First-principles data

OFR2 gives tantalum triselenide (P2_1/m) an average DOS within approximately ±0.4 eV of the Fermi level of 0.188 states/eV per atom.

vdW-DF2 predicts that Mg3Zn8Sn (P3m1) has an average DOS within approximately ±0.4 eV of the Fermi level of 0.307 states/eV per atom.

GGA-PBEsol gives Ag2GeTe3 (Cm) an average DOS within approximately ±0.4 eV of the Fermi level of 0.284 states/eV per atom.

HSE gives a neutral O interstitial in SrAu4Sb (F-43m) (24-atom cell) an average DOS within approximately ±0.4 eV of the Fermi level of 0.216 states/eV per atom.

r2SCAN-L gives a neutral H interstitial in Mg14ZnGa (P-6m2) (48-atom cell) an average DOS within approximately ±0.4 eV of the Fermi level of 0.360 states/eV per atom.

GGA-PBEsol gives InAl5N3As3 (Cm) an average DOS within approximately ±0.4 eV of the Fermi level of 0.073 states/eV per atom.

GGA-PBEsol predicts that neutral antisite Pd on the Ga sublattice (4-fold site) in Y2Pd4Ga3Ge (P-4m2) (30-atom simulation cell) has an average DOS within approximately ±0.4 eV of the Fermi level of 0.541 states/eV per atom.

HISS predicts that the neutral Ti vacancy (site 1 of 2) in TaTi3C4 (Cmmm) (32-atom simulation cell) has an average DOS within approximately ±0.4 eV of the Fermi level of 0.154 states/eV per atom.

HSE gives Lu substituting for vanadium in L12 VPt3 (1 out of 8) an average DOS within approximately ±0.4 eV of the Fermi level of 0.443 states/eV per atom, a degree of spin polarisation around EF of 35.33 % and a highest spin moment of any atom of 1.945 μB.

r2SCAN+SOC predicts that Ti5Nb2Au (I4/mmm) has an average DOS within approximately ±0.4 eV of the Fermi level of 1.413 states/eV per atom.

r²SCAN gives MgPd2Cu (C2/m) an average DOS within approximately ±0.4 eV of the Fermi level of 0.221 states/eV per atom.

r2SCAN+rVV10 predicts that TiNi3Si8 (R-3m) has an average DOS within approximately ±0.4 eV of the Fermi level of 0.351 states/eV per atom.

optB86b-vdW predicts that Ru substituting for Ta in tantalum disulfide (R-3m) (Ru doping level: 25%) has an average DOS within approximately ±0.4 eV of the Fermi level of 0.593 states/eV per atom, a degree of spin polarisation around EF of -5.75 %, a total magnetization of the cell of 1.541 μB and a highest spin moment of any atom of 1.089 μB.

r²SCAN predicts that Sn substituting for In in SrAu2In (R-3m) (1 out of 8) has an average DOS within approximately ±0.4 eV of the Fermi level of 0.444 states/eV per atom.

r2SCAN+D3(BJ) gives a neutral In self-interstitial in Sr2Pd3InSn4 (P-4m2) (30-atom simulation cell) an average DOS within approximately ±0.4 eV of the Fermi level of 0.339 states/eV per atom.

r2SCAN+SOC predicts that F substituting for N (site 1 of 5) in Ta5WCN5 (Pm) (1 out of 10) has an average DOS within approximately ±0.4 eV of the Fermi level of 0.269 states/eV per atom.